Simulation summary

rutile iridium oxide was studied in DFT-PBEsol, where its mean density of states in a window of roughly ±0.4 eV centred on EF equals 0.462 states/eV per atom.

Within DFT (r2SCAN), Na2CdBr3Cl (Amm2) is found to have an enthalpy of formation of -1.64 eV/atom.

CrMoPt6 (P-6m2) was studied in hybrid DFT (HSE06), where its magnetization M equals 0.54 μ_B/atom.

Within r2SCAN+SOC, W2Mo2GeSi7 (P4mm) is found to have a mean density of states in a window of roughly ±0.4 eV centred on EF of 0.115 states/eV per atom.